Simulation summary

the reaction Ir(cod)(Cp)* → Ir(cyclo[CCHCHCHCH])(cod)* + H* on Ir(111) precovered with 7.4 O per nm², 1.61 nm² cell, cod: 1,5-cyclooctadiene by optB88-vdW//rev-vdW-DF2 (remark: the same calculation in rev-vdW-DF2 missed its lab check on clean surfaces' barriers; the barrier may be too high, as the path starts above the reactants' lowest state; any barrier to entering the layer is left out) => apparent activation energy relative to the gas-phase reactant -0.73 eV